Calculated properties

Ca2SeS [P4/mmm] | vdW-DF-cx | G_VRH 38.76 GPa | Young's modulus E in the Hill approximation 94.47 GPa | VRH Poisson's ratio 0.219 | polycrystalline longitudinal sound velocity 5.738 km s⁻¹ | transverse sound velocity v_t of the polycrystalline aggregate 3.443 km s⁻¹ | θ_D^el 391.6 K